crystal & case & method & remark & result \\
\hline
La-doped monoclinic HfO₂ (P21/c) with 6.25% of cation sites doped, charge-compensating O vacancies on 1.56% of O sites and uncompensated O vacancies on a further 1.56% & zero external stress, random alloy modelled by one Hf₃₀La₂O₆₂ SQS & HSE06 & not checked against measurements & mean static dielectric constant at fixed strain 18.0; average high-frequency dielectric constant ε∞ 4.42; lowest principal low-frequency permittivity at constant strain, electronic plus ionic 15.4; median principal value of the static relative permittivity tensor, constant strain 18.6; maximum principal static dielectric constant, strain-clamped 20.2 \\
amorphous InGaZnO4 & O atom (neighbours Ga at 1.98 Å (which has 5 O), Zn at 2.01 Å (4 O), In at 2.11 Å (5 O), In at 2.53 Å (6 O); 2.36 Å from the defect) at interstitial H (charge 0; as H on metal; nearest metals Zn at 1.7 Å, Ga at 2.4 Å, In at 2.7 Å, Zn at 2.8 Å and Ga at 2.9 Å) & HSE06 on r2SCAN geometries & a learned potential made the glass; the structure isn't a minimum in HSE06; this form is never the stable one in HSE06 & Ns↑ − Ns↓ in the atom's PAW sphere 0.008 electrons; p-projected spin density integrated over the atomic PAW sphere 0.145 electrons \\
a-In-Ga-O (cation ratio In:Ga = 2:1) & Ga atom (bonded to 5 O; 3.83 Å from the defect) at an O vacancy holding two H (charge +2; as one H on metal and a hydroxyl; the missing O was bonded to 4 In; nearest metals In at 2.1 Å, In at 2.2 Å, In at 2.3 Å, In at 2.6 Å and In at 3.6 Å) & HSE06 on r2SCAN geometries & such values missed their lab check; a learned potential made the glass; the sign means little, as η is near 1 & ⁷¹Ga NMR quadrupolar coupling parameter C_Q 6.7 MHz \\
SiHCl* → SiH* + Cl* on Mo(321) & - & harmonic transition-state theory on r2SCAN+rVV10//rev-vdW-DF2 & the same calculation in rev-vdW-DF2 missed its lab check on barriers & log10 of the forward rate coefficient in s⁻¹ at 200 °C 11.8; log10 of the forward rate coefficient in s⁻¹ at 300 °C 11.9; log10 of the forward rate coefficient in s⁻¹ at 400 °C 12.0; log10 of the reverse rate constant in s⁻¹ at 300 °C, per site at unit coverages 0.4 \\
initially bare ZrO₂(1̄11) (monoclinic phase), 0.8 O/nm² exchanged, 2 Cl in for every O out & 1.33 nm² slab cell & HSE06//r2SCAN+rVV10 & - & shift of the vacuum level from the unmodified surface, relative to the potential deep in the slab 0.39 eV \\
loss of one F atom from adsorbed SiF₂I₂ to the surface, forming SiFI₂* and F*, on Si-terminated CoSi₂(111) & - & r2SCAN+rVV10//rev-vdW-DF2 & not checked against measurements & energy of reaction with all species adsorbed separately -0.79 eV \\
the gas-phase dissociative electron attachment e⁻ + SiCl3(NHtBu) → SiCl2(NHtBu) + Cl⁻ & - & r2SCAN-D4//ωB97X-D3(BJ) & not checked against measurements & thermodynamic threshold energy at 0 K 1.05 eV \\
single Ru adatom on the Cu(111) surface whose outermost layer is one-quarter Sb & - & transition-state theory on r2SCAN+rVV10 & not checked against measurements; the adatom is metastable, as it's lower once it enters or rearranges the surface; the added element's arrangement is assumed & rate constant k_hop(25 °C) per path, easiest direction 170000 s⁻¹; rate constant k_hop(100 °C) per path, easiest direction 4.6e+06 s⁻¹; rate constant k_hop(250 °C) per path, easiest direction 2e+08 s⁻¹; rate constant k_hop(400 °C) per path, easiest direction 1.6e+09 s⁻¹ \\